With HSE12s, we obtain for the (001) surface of beta-CsBiS2 (P21/c) (10.8 Å film) an E_vac − E_CBM of 2.30 eV.